Q: What does DFT-LDA give for GaInSSe in No. 186?
A: The elastic constant C13 is 12.82 GPa, the elastic constant C33 is 40.34 GPa, the elastic constant C44 is 9.55 GPa and the Poisson's ratio (Hill average) is 0.265.

Q: What does DFT (PBE) give for Ni3Ru in No. 59?
A: The density of states within about 0.2 eV of the Fermi level is 1.803 states/eV per atom.

Q: What does r2SCAN+rVV10 give for a neutral bismuth monovacancy in GeBiSbTe4 in No. 160 (simulation box of 28 atoms)?
A: The mean outward shift of the defect site's first shell of neighbours is -0.011 Å and the largest shift of a host atom is 0.259 Å.

Task: estimate the DFT (PBEsol) result for a (11-20) film of TlBiTe2 (about 11 Å thick, with Lu for the outermost Bi).
Answer: ionization energy 4.48 eV

Task: estimate the SevenNet-l3i5 (machine-learned potential) result for FeRu in C2/m.
Answer: shear modulus (Hill average) 99.05 GPa, Young's modulus (Hill average) 265.2 GPa, highest zone-centre vibration of the computed cell 302.4 cm⁻¹, energy of mixing from Ru and Fe in the P63/mmc structure 36.41 meV/atom, Poisson's ratio (Hill average) 0.339 and longitudinal speed of sound in a polycrystal 6.182 km/s

Task: estimate the PET-OMat-S (machine-learned potential) result for Al6Co in No. 71.
Answer: volume 14.9 Å³/atom

Task: estimate the DFT-LDA result for zinc substituting for aluminum (site 1 of 3) in aluminum oxide (Al2O3) in No. 148 (on 1 of 16 sublattice sites).
Answer: lattice constant a 4.806 Å, lattice constant c 13.38 Å, mean distance from the doped site to its 6 nearest neighbours 2.003 Å and change in volume per atom 1.448 %

Task: estimate the DFT (PBEsol) result for K2RbCsSe6 in No. 8.
Answer: formation energy -0.80 eV/atom